First-principles data

crystal	symmetry	method	difference between the lowest direct and fundamental band gaps (E$_{dir}$ − E$_{g}$) in DD-r2SCANH [eV]
Al5BO5	R3	DD-r2SCANH	0.07
RbKSi$_{6}$As$_{6}$	Cm	DD-r2SCANH with spin-orbit coupling	0.02
KCu$_{3}$Se$_{2}$	P$\bar{3}$m1	DD-r2SCANH with spin-orbit coupling	0.39
Cu$_{2}$ZnI$_{4}$	I$\bar{4}$2m	DD-r2SCANH with spin-orbit coupling	0.00